At the r²SCAN level, BaTb2PdO5 (space group P4/mbm) (remark: 4f levels left out) shows a band gap pressure coefficient of 20.3 meV/GPa, a calculated band-gap deformation potential dE_g/d ln V of -3.00 eV, a calculated logarithmic volume derivative of the minimum direct bandgap of -3.20 eV and an incompressibility K of 148 GPa.
According to r²SCAN, Y3MnAlS7 (space group P63) has a bulk elastic modulus of 63 GPa.
According to r²SCAN shifted to the HSE06 gap, Np3RhRb2O12 (space group P-1, no. 2) has a n (λ = 589 nm, E at 42° to b) of 2.19, a n at 589 nm along the indicatrix axis 24° from the crystallographic c axis of 2.23 and a 589 nm refractive index along an indicatrix axis inclined at 49° to a of 2.25.
According to r²SCAN, NiDy2As2 (space group P6_3/mmc, no. 194) has a Bader partial charge averaged over Dy sites of 1.69 e, a Bader partial charge averaged over Ni sites of -0.43 e and a Bader partial charge averaged over As sites of -1.47 e.
At the r²SCAN shifted to the HSE06 gap level, TmNdLi2Se4 (space group P2/m, no. 10) (remark: 4f levels left out) shows a calculated absorption onset energy minus bandgap of 0.91 eV, an absorption threshold for vertical transitions at α = 10 μm⁻¹ of 3.35 eV, a direct-transition absorption coefficient α(589 nm) of 0.00 per μm and an ideal solar cell efficiency for a 0.5 μm thick absorber with direct absorption only of 5.1 %.
According to r²SCAN+rVV10, C8H12O4 (space group P-1, no. 2) has an electron density-of-states effective mass of 8.1 mₑ, an electron effective density of states (Nc) at 300 K of 5.7e+20 cm^-3, a splitting between the lowest and second-lowest conduction bands of 0.48 eV, a valence-band hole effective mass of 2.9 mₑ, an effective hole mass for density of states calculations of 5.3 mₑ and a N_v at 300 K of 3.1e+20 cm^-3.
According to r²SCAN, CuPtSr2 (space group P2_1/m, no. 11) has a Fermi-level density of states g(E_F) in the presence of SOC of 0.36 per eV per atom.
According to r²SCAN, Zn2Ag5Sc (space group Amm2, no. 38) has a shortest Ag–Ag distance of 2.83 Å, a minimum silver–zinc bond distance d_min of 2.84 Å and a minimum scandium–silver bond distance d_min of 2.87 Å.
At the r²SCAN level, Ir5VSc2B2 (space group P4/mbm, no. 127) shows a ρ × λ (worst axis) of 346 ×10⁻¹⁶ Ω m².
At the r²SCAN+rVV10 level, HgCa4Br8 (space group C2/m, no. 12) shows a hole effective mass along [010] of 0.98 mₑ.
At the r²SCAN level, In5Pd2Sr (space group Immm, no. 71) shows a bulk elastic modulus of 66 GPa.
At the r²SCAN level, Zn17MgSr (space group R3m, no. 160) shows a Sr 4d partial density of states at the Fermi level per eV per Sr atom of 0.79 and a Zn 3d partial density of states at the Fermi level per eV per Zn atom of 0.007.